Simulation summary

We ran mBEEF on BaIrRhSn2 (space group No. 119) (-1.2% biaxial strain in the (100) plane) and found that its density of states within about 0.2 eV of the Fermi level is 0.365 states/eV per atom.
We ran PBEsol on Cs3SO4H (space group P-43m) (+2% uniaxial strain along [111]) and found that its calculated smallest direct gap is 2.787 eV.
When CuNb3 (space group No. 223) is calculated with HSE06, the calculated band gap is 0.0 eV.
When GeRu8 (space group No. 139) is calculated with r²SCAN+rVV10, the calculated band gap is 0.0 eV.